wurtzite aluminium nitride, Cl replacing N, charge -1, spin 1/2, about Cs symmetry, nucleus: Al with 4 N at 1.92 to 2.03 Å, 2.69 Å from the atom with the most spin by DD-PBE0 on HSE06 geometries (remark: the sign means little, as η is near 1) => e²qQ/h of ²⁷Al -2.07 MHz
Si(110), with one H on each top Si atom, band of the Si-H stretch of SiH bonded to three Si (one mode per cell) at the reacting site before the step Si-H* + HfCl4 → Si-HfCl3* + HCl, 1.3 nm² cell by r2SCAN+rVV10 => harmonic vibrational frequency 2145 cm^-1, ν_anh (Morse estimate) 2065 cm^-1, harmonic frequency of the deuterated isotopologue (D replacing H) 1542 cm^-1
CH3CNCH3* on Ru(10-11) by rev-vdW-DF2 => closest C(ads)–Ru(surf) contact 2.12 Å, closest N(ads)–Ru(surf) contact 2.09 Å, C–C bond distance in the adsorbate 1.51 Å, max. C-N bond length (adsorbate) 1.47 Å
amorphous mixed oxide of indium, gallium and zinc in the atomic proportions 10:1:1, O atom (bonded to 2 In and 1 Zn; 3.66 Å from the defect) at an O vacancy (charge +2; the missing O was bonded to 3 In and 1 Zn; nearest metals Zn at 2.1 Å, In at 2.2 Å, In at 2.3 Å, In at 2.3 Å and Ga at 3.4 Å) by r2SCAN (remark: not checked against measurements; a learned potential made the glass; without the cell's charged background, about 0.2 eV higher per unit of positive charge; with the core hole its sign may differ) => O 1s XPS binding energy shift (initial-state approximation) referenced to the mean of all O sites in the defect-free film -0.20 eV, initial-state O 1s core-level binding energy shift relative to the same atom in the defect-free structure 0.32 eV